Simulation summary

Cd2 Hg1 S1 Se2(100) surface (I-4m2) (6.4 Å slab) was studied in HSE06 hybrid DFT, where its E_vac − E_VBM equals 6.03 eV.
Al3 As1 Ga2 Sb4 (Cm) was studied in DFT (PBEsol), where its hole effective mass (harmonic mean over directions) equals 0.111 m_e, its polycrystalline shear modulus in the Voigt-Reuss-Hill approximation equals 31.34 GPa, its Hill Young's modulus EH equals 79.15 GPa, its Poisson's ratio (Voigt–Reuss–Hill average) equals 0.263 and its empirically estimated Vickers hardness equals 4.733 GPa.
Within WC, the (010) surface of GaAlAsSb (Pmm2) (18.8 Å film) (remark: doubtful: it includes the strain energy of another functional's geometry) is found to have a specific surface energy of 0.67 J/m2.
Neutral V(Cr) in Cr1 Rh1 Ti2 (P4/mmm) (32-atom host supercell, chemical potentials taken from the elemental phases) was studied in SevenNet-l3i5 (machine-learned potential), where its ΔEf equals 1.37 eV.